Calculations on AuSnF3 (space group P-1) with r2SCAN+rVV10 yield a net magnetic moment μ of 0.00 μ_B/atom.
Calculations on Ca3O2 (space group P4/nmm) with DFT-r2SCAN yield a net magnetic moment μ of 0.00 μ_B/atom.
With DFT-r2SCAN, we obtain for Fe3Co5 (space group P4/mmm) a net magnetic moment μ of 2.26 μ_B/atom.
With DFT-r2SCAN, we obtain for CuIrO3 (space group Cmmm) (remark: the magnetic order is undecided) a net magnetic moment μ of 0.07 μ_B/atom.
Calculations on YAuF6 (space group P4/mnc) with DFT-r2SCAN yield a net magnetic moment μ of 0.00 μ_B/atom.
Calculations on Pb5(PO4)2(P2O7) (space group R-3m) with r2SCANh yield a net magnetic moment μ of 0.00 μ_B/atom.
Calculations on CaScCF (space group P63mc) with DFT-r2SCAN yield a net magnetic moment μ of 0.00 μ_B/atom.
With DFT-r2SCAN, we obtain for CdBe2O3 (space group C2/c) a net magnetic moment μ of 0.00 μ_B/atom.